DFT results

Crystal	Space group	Case	Functional	Remark	Result
Fe4CoPdNi2	No. 107	-	DFT-PBEsol	-	wavenumber of the lowest-lying optical phonon at the Brillouin zone centre (negative if imaginary) 129.0 cm^-1
YIr4Ga6	-	thin (001)-oriented layer, ~9 Å thick, indexed on the ordered crystal's axes	DFT-HSE06	doubtful: this k-mesh is coarse for a metal	E_vac − EF 4.51 eV
MoRu3Al2	No. 123	substitutional Ni impurity at the Al site, 1 in every 8 substituted	DFT-PBEsol	doubtful	ΔE_sub 2.20 eV
Li2AuSn2	No. 141	(001) face, t_film = 14.7 Å	DFT-PBEsol	-	mean density of states in a window of roughly ±0.2 eV centred on EF 0.418 states/eV per atom
NiSnSb	No. 31	(110) face, t_film = 8.7 Å	DFT-HSE06	-	E_vac − EF 4.45 eV
ScPtPd2	No. 123	neutral vacancy on the Pd sublattice, 32 atoms per supercell	DFT-PBEsol	-	mean density of states in a window of roughly ±0.4 eV centred on EF 0.649 states/eV per atom
Na2HgSe2	I4/mmm	-	optB86b-vdW	-	calculated widest band gap in the vicinity of the Fermi level 1.014 eV; calculated occupied-unoccupied gap 1.014 eV
K2NiF4-type Ba2ZrO4	-	substitutional Na impurity at the Ba site, 1 in every 10 substituted	DFT-HSE06	doubtful: it includes the strain energy of another functional's geometry	ΔE_sub 5.26 eV